Simulation summary

FrScSe2 (P63/mmc); GGA-PBEsol; elastic stiffness c33 92.21 GPa; elastic stiffness c44 25.67 GPa; Poisson's ratio νH in the Hill approximation 0.253; isotropic aggregate VP 3.515 km s⁻¹; polycrystalline transverse sound velocity 2.021 km s⁻¹; Debye temperature from elastic constants 218.2 K
Hf3ScTi4As4 (I4mm); GGA-PBEsol; elastic stiffness c33 280.8 GPa; elastic stiffness c44 90.27 GPa; Poisson's ratio νH in the Hill approximation 0.262; isotropic aggregate VP 5.402 km s⁻¹; polycrystalline transverse sound velocity 3.067 km s⁻¹; Debye temperature from elastic constants 395.7 K
SrGeS2 (R-3m); GGA-PBEsol; elastic stiffness c33 99.74 GPa; elastic stiffness c44 52.91 GPa; Poisson's ratio νH in the Hill approximation 0.252; isotropic aggregate VP 5.234 km s⁻¹; polycrystalline transverse sound velocity 3.016 km s⁻¹; Debye temperature from elastic constants 350.0 K
La2Au (P-3m1); GGA-PBEsol; elastic stiffness c33 78.53 GPa; elastic stiffness c44 21.51 GPa; ħω_p (directional average) 4.013 eV; free-carrier plasma energy in the ab plane 3.748 eV; ħω_p,c 4.497 eV; (ρλ)_avg over directions 15.30 10⁻¹⁶ Ω m²
LiTlO (R-3m); vdW-DF3-opt1; elastic stiffness c33 46.38 GPa; elastic stiffness c44 16.32 GPa; Poisson's ratio νH in the Hill approximation 0.248
ZrTiPd (P4/nmm); GGA-PBEsol; elastic stiffness c33 163.5 GPa; elastic stiffness c44 72.23 GPa; ħω_p (directional average) 4.024 eV; free-carrier plasma energy in the ab plane 4.307 eV; ħω_p,c 3.387 eV; (ρλ)_avg over directions 12.36 10⁻¹⁶ Ω m²
Pt5AlSn (P4/mmm); GGA-PBEsol; elastic stiffness c33 278.8 GPa; elastic stiffness c44 93.95 GPa; Poisson's ratio νH in the Hill approximation 0.329; isotropic aggregate VP 4.374 km s⁻¹; polycrystalline transverse sound velocity 2.209 km s⁻¹; Debye temperature from elastic constants 289.6 K
Mg2YIr2 (I4/mmm); GGA-PBEsol; elastic stiffness c33 192.1 GPa; elastic stiffness c44 4.84 GPa; Poisson's ratio νH in the Hill approximation 0.419